r2SCAN predicts that BaSr2In (space group I4/mmm) has a lowest zone-centre optic mode frequency (negative when imaginary) of 45.62 cm-1.

PBEsol predicts that corundum V2O3 (space group R-3c) (+1% biaxial strain in the (11-20) plane) has a lowest zone-centre optic mode frequency (negative when imaginary) of 222.6 cm-1.

r2SCAN predicts that alpha-quartz GeO2 (space group P3121) has a lowest zone-centre optic mode frequency (negative when imaginary) of 121.1 cm-1.

HSE06 gives spinel nickel germanate (-2% (001) biaxial strain) a lowest zone-centre optic mode frequency (negative when imaginary) of 164.1 cm-1.

PBEsol predicts that IrIn6 (space group P4/mmm) has a lowest zone-centre optic mode frequency (negative when imaginary) of 32.20 cm-1.

HSE06 predicts that NbTaCr (space group Imma) has a lowest zone-centre optic mode frequency (negative when imaginary) of 99.81 cm-1.

PBEsol predicts that MnFe2Co3 (space group P4/mmm) (-1.2% (110) biaxial strain) has a lowest zone-centre optic mode frequency (negative when imaginary) of 153.1 cm-1.

SG4 gives Mg2Zn4S3Te3 (space group P3m1) a lowest zone-centre optic mode frequency (negative when imaginary) of 20.76 cm-1.

r2SCAN predicts that CrIr5 (space group Cmmm) has a lowest zone-centre optic mode frequency (negative when imaginary) of 113.5 cm-1.

r2SCAN gives ordered SrCaMgAs0.5P1.5 (space group Cm) a lowest zone-centre optic mode frequency (negative when imaginary) of 84.16 cm-1.

PBEsol gives MnCo4Ga3 (space group R-3m) a lowest zone-centre optic mode frequency (negative when imaginary) of 131.3 cm-1.

LDA gives PbZnSSe (space group P63mc) (pressurized to 1 GPa) a lowest zone-centre optic mode frequency (negative when imaginary) of 20.20 cm-1.

PBEsol predicts that Y2ZnNi3 (space group R-3m) has a lowest zone-centre optic mode frequency (negative when imaginary) of 68.10 cm-1.

HSE06 predicts that SrMgCu2Ag2 (space group P-3m1) has a lowest zone-centre optic mode frequency (negative when imaginary) of 56.09 cm-1.

HSE06 predicts that Mg3Zn3S2Se4 (space group Cm) has a lowest zone-centre optic mode frequency (negative when imaginary) of 54.36 cm-1.

r2SCAN gives ordered CaAs0.5P3.5 (space group P1) a lowest zone-centre optic mode frequency (negative when imaginary) of 77.42 cm-1.